Calculations on the hafnium zirconium oxide Hf3ZrO8 [P2, monoclinic] with Miller's rule for second-harmonic generation (r2SCAN's χ⁽²⁾, scaled to HSE06's gap) yield a phase-matched effective d at 1064 nm in the best direction of 0.43 pm/V.